Simulation summary

Sc4Pd2CuGa (R-3m), (10-11) surface, ending in half a plane of Cu over Sc / r2SCAN / outward shift δz of outer Cu atoms with respect to mid-slab -0.31 Å
TaSbO₄ (010) surface (Pnna, orthorhombic), top layer a half layer of Sb, then O / r2SCAN / outward shift δz of outer Sb atoms with respect to mid-slab -0.60 Å
NaDySe₂ (10-14) surface (R-3m, rhombohedral), top layer NaDySe₂, then NaDySe₂ / r2SCAN+rVV10 / outward shift δz of outer Se atoms with respect to mid-slab 0.05 Å / outward shift δz of outer Dy atoms with respect to mid-slab -0.19 Å / outward shift δz of outer Na atoms with respect to mid-slab 0.02 Å
ScFe₄Si₂ (010) surface (Pnnm, orthorhombic), top layer a half layer of Sc, then Fe / r2SCAN / outward shift δz of outer Sc atoms with respect to mid-slab -0.24 Å